Within DFT-PBEsol, Nb-doped KTaO$_{3}$ perovskite (1 Nb replacing Ta per 8 f.u.) (stress-free) (remark: not checked against measurements) is found to have an energy with respect to 0.875 KTaO$_{3}$ + 0.125 KNbO$_{3}$ in their perovskite phases of 3.4 meV per formula unit.